Simulation summary

crystal  case  theory  remark  result
reaction TaCp(CO)2* → TaCp(CO)* + CO* on N-terminated ε-TaN(10-11)  -  harmonic transition-state theory on RPBE//rev-vdW-DF2  a pose with a barely broken bond is lower  base-10 logarithm of the forward reaction rate constant in s⁻¹ at 200 °C 12.9; base-10 logarithm of the forward reaction rate constant in s⁻¹ at 300 °C 12.9; base-10 logarithm of the forward reaction rate constant in s⁻¹ at 400 °C 12.9
the reaction Rh(chd)* → Rh(cyclo[CH2CHCHCHCHCH])* + H* on Rh(100)  chd: 1,3-cyclohexadiene  RPBE//rev-vdW-DF2  this method puts whole depositions too far uphill; a bond is so stretched that an adsorbate may be little more than its pieces  surface reaction energy ΔE, each adsorbate in its own cell -0.19 eV